DFT results

| crystal | method | remark | result |
|---|---|---|---|
| InS(101) [Pnnm] grown on InN(10-10) [P63mc] | r2SCAN+rVV10 | - | work of separation 1.50 J/m²; shortest distance across 2.17 Å; interface dipole 0.914 eV |
| β-AlGaO3/β-Al0.75In0.25GaO3 on β-AlGaO3(−201) | a dielectric-dependent hybrid + spin-orbit coupling | this method failed a lab check: barrier for holes | hole barrier from the first layer into the second -0.315 eV |
| 2D heterostructure MoSTe/MoSe2 | r2SCAN+rVV10 with HSE06 band edges | this method failed a lab check: barrier for holes | hole barrier from the lower sheet into the upper -0.788 eV |
| Au(111) [Fm-3m] grown on NaNO3(0001) [R-3c] | r2SCAN+rVV10 | this method failed a lab check: work of separation | work of separation 0.312 J/m² |
| LuNbO4(010) [C2/c]/BaS(100) [Fm-3m] heterojunction, lattice match 2 | r2SCAN+rVV10 with HSE06 band edges | - | valence offset (film less substrate) -2.81 eV; conduction offset (film less substrate) -0.672 eV |
| P42/nmc ZrO2(101) on P63/mmc MoS2(0001) | r2SCAN+rVV10 | - | work of separation 0.355 J/m²; shortest distance across 2.92 Å; interface dipole -0.0130 eV |
| Ga0.5625Al0.4375As–Ge heterointerface on a (110) Ge substrate | HSE06 + spin-orbit coupling | this method failed a lab check: barrier for electrons | electron barrier from the first layer into the second -0.332 eV |
| SiGe(110) [F-43m]/Ge(110) [Fd-3m] heterojunction | r2SCAN+rVV10 with HSE06 band edges | - | valence offset (film less substrate) -0.454 eV; conduction offset (film less substrate) -0.116 eV |